DFT results

[WC] Ti3Si (space group I4/mmm, tetragonal), using the Ti3Ge cell parameters: calculated E_gap = 0.0 eV
[PET-OMat-S+D3(BJ) (machine-learned potential)] vacancy-ordered double perovskite Cs2TiBr6: volume per atom = 34 A^3/atom